DFT results

At the r²SCAN level, GaAlAs2 (P-4m2) with Be on 3.12% of the Ga sites (3.4×10²⁰ cm⁻³) (ordered alloy, periodic array of neutral dopants, at the undoped r2SCAN lattice, no spin-orbit coupling) (remark: not checked against measurements) shows a valence band maximum relative to the Fermi level of 0.119 eV and a depth of the Fermi level below the CBM of 1.573 eV.